Calculations on an Ir atom (in C10H14IrO4; bonded to 3 O, and to 3 O of the surface) of the adsorbed product of the step O-H* + Ir(acac)3 → O-Ir(acac)2* + Hacac on hydroxylated α-Al2O3(0001), with 15.3 bridging OH per nm² (coverage 0.73 per nm²) with PBEsol ΔSCF on r2SCAN+rVV10 geometries (remark: not checked against measurements; the product may have lower forms; less sure for a transition metal in a compound) yield a core-level Ir 4f7/2 binding-energy shift (relative to Ir bonded to 6 O in gaseous Ir(acac)3) of -1.19 eV.